First-principles data

At the DFT-PBEsol level, cubic HgZn₃Se₄ [#215] (cell parameters taken from HgZn₃S₄) (remark: without LO-TO splitting) shows a top zone-centre optical mode of 278 cm⁻¹. According to vdW-DF-cx, orthorhombic Mg₅ScPd₃Zn₃ [#44] (remark: doubtful: it includes the strain energy of another functional's geometry) has a heat of formation of -0.4 eV per atom. According to DFT-r2SCAN, rhombohedral In₃Al₂P₂Bi₃ [#160] (cell parameters taken from In₃Al₂P₂Sb₃) has a lowest zone-center optical phonon frequency (negative if imaginary) of 17.62 cm⁻¹. According to DFT (LDA), monoclinic SrSnSe₂ [#8] (remark: doubtful: the gap is so narrow that the bands may be inverted) has an electron effective mass of 0.13 m_e. At the DSH level, orthorhombic Mg₅SSe₄ [#71] shows a calculated bandgap energy of 3.1 eV. According to DFT-PBEsol, monoclinic NaAg₃Cl₂I₂ [#5] has a theoretical density of 4.621 g/cm^3, a mean nearest-neighbour distance of 2.627 Å, an a-axis length of 13.81 Å, a b-axis length of 6.030 Å, a c-axis lattice parameter of 6.329 Å and a β angle of the conventional unit cell of 113.7 deg. According to DFT-r2SCAN, rhombohedral LaCuO₃ (under biaxial strain of -1.5% in the (10-10) plane, other dimensions fixed) has a calculated bandgap energy of 0.0 eV. At the PET-OMat-S (machine-learned potential) level, monoclinic In₂Te [#12] (remark: doubtful; without LO-TO splitting) shows a top zone-centre optical mode of 100 cm⁻¹.